DFT results

Calculations on δ-tungsten mononitride (+1.2% uniaxial strain along [1-100]) with PET-MAD-S 1.6 (machine-learned potential) yield an E_strained − E_unstrained of 1.897 meV atom⁻¹ and a longitudinal stress in uniaxial tension (+) or compression (−) of 4.861 GPa.
With MACE-MPA-0 (machine-learned potential), we obtain for an isolated sheet of PtSSe (+3% biaxial strain in its plane) an E_strained − E_unstrained of 18.51 meV atom⁻¹ and a mean in-plane 2D stress (positive = tensile) of 2.521 N/m.
Calculations on 4H-silicon carbide (+1.6% biaxial strain in the (0001) plane) with GFN1-xTB (tight binding) yield an E_strained − E_unstrained of 8.616 meV atom⁻¹ and an average in-plane stress (tensile positive) of 7.438 GPa.
With MACE-MPA-0 (machine-learned potential), we obtain for MoFeB8 (C2/m) (-2.25% uniaxial strain along [010], other dimensions held) an E_strained − E_unstrained of 5.547 meV atom⁻¹ and a longitudinal stress in uniaxial tension (+) or compression (−) of -10.06 GPa.